CuPS$_{2}$ in Amm2 was studied in PBE+D3, where its V/N equals 15.7 Å³ per atom. Within AM05, Co4GeSi in P-6m2 (at 2.5 GPa) is found to have a V/N of 10.6 Å³ per atom. Within DFT (PBEsol), AuBiTe$_{2}$ in P3m1 is found to have a V/N of 35.4 Å³ per atom. Within DFT (PBE), Li$_{4}$NbO$_{4}$ in I4/m (ε_[100] = +3%, uniaxial) is found to have a V/N of 11.2 Å³ per atom.